DFT results

- N_O defect near the interface between amorphous SiO2 and the amorphous InGaZnO4 beneath it, d_int = 1.1 Å (in a-InGaZnO4, from interface #2): HSE06 (remark: one site in one model; one charge is only metastable; the defect moves or rebonds away from this site; includes a wider rearrangement of the stack; an unsure charge correction; this method missed its lab check) transition level above valence band of amorphous InGaZnO4 (+4/+3) 5.01 eV